DFT (PBEsol) run on V3Cr3RhGa (R3), on the lattice of V3Mo3RhGa finished: magnetic moment = 0.28 μB per atom
DFT (LDA) run on Ni3Co (P-6m2), +1.5% (0001) biaxial strain finished: magnetic moment = 0.86 μB per atom; vs observed: unstrained Co0.25Ni0.75 (alloy, Fm-3m): saturation moment per atom = 0.89 μB
DFT (PBEsol) run on Cd2NiC10N4O8H14Cl4 (P-1) finished: magnetic moment = 0.05 μB per atom
hybrid DFT (HSE06) run on MgFe2MnN (P4/mmm) finished: magnetic moment = 1.64 μB per atom
DFT (r2SCAN) run on Al6Co (R-3m) finished: magnetic moment = 0.11 μB per atom
MGGAC run on Zn5Er (P6/mmm) finished: magnetic moment = 0.50 μB per atom
hybrid DFT (HSE06) run on Rh2O3(II)-type diiron trioxide, -0.75% (100) biaxial strain finished: magnetic moment = 2.00 μB per atom; vs observed: unstrained Fe2O3 (γ): saturation moment per atom = 0.46 μB
hybrid DFT (HSE06) run on GdCu2P2 (I4/mmm) finished: magnetic moment = 1.40 μB per atom